Simulation summary

Calculations on CrVCl4 [P2/m] with r2SCAN+U yield a magnetic moment of 0.0 μB per atom.
With DFT-PBE, we obtain for rhombohedral lead sulphide [R3] a magnetic moment of 0.0 μB per atom.
Calculations on orthorhombic CsLu₂F₇ [Cmmm] with DFT-HSE06 yield a magnetic moment of 0.0 μB per atom.
With r2SCAN+rVV10, we obtain for orthorhombic thallium calcium bromide [Pnma] a magnetic moment of 0.0 μB per atom.
With DFT-r2SCAN, we obtain for Cr2H2F3 [C2/c] a magnetic moment of 0.0 μB per atom.
Calculations on tetragonal Sr₃CrO₅ [I4/mcm] with DFT-PBE yield a magnetic moment of 0.0 μB per atom.
Calculations on monoclinic SnP₂Se₆ [C2] with r2SCAN+rVV10 yield a magnetic moment of 0.0 μB per atom.
Calculations on BaIrH7 [Imm2] with DFT-r2SCAN yield a magnetic moment of 0.0 μB per atom.